First-principles data

CuAuAl2O4 in P-6m2 | DFT-r2SCAN | max. polar LO freq. 851 cm^-1
CsSnPS4 in Pnma | r2SCAN and r2SCAN+rVV10 (remark: has imaginary modes) | electronic part of the relative permittivity (εel) 5.27 | refr. index 2.30 | refractive index anisotropy (Δn) 0.336 | optical reflectivity at photon energies below Eg 0.155 | optical polarizability 26.5 Å³ per formula unit | max. polar LO freq. 599 cm^-1